Calculated properties

Formula; Theory; ΔE vs. initial structure [eV]
Si: silicon with 1 B added and 4 Si removed, in charge state −2, structure fa9555; PBEsol; -0.25
GaAs: GaAs with 2 N and 1 O added, and 1 As removed, in charge state +1, structure daaf36; r2SCAN meta-GGA; -1.80
HfO2: the (−111) surface of monoclinic HfO2 with 1 O and 4 H added, structure adcc39; PBEsol; -2.55
Al2O3: the α-Al2O3(0001) surface with 1 Cl, 1 F and 2 H added, and 1 O removed, structure b498be; PBEsol; -0.09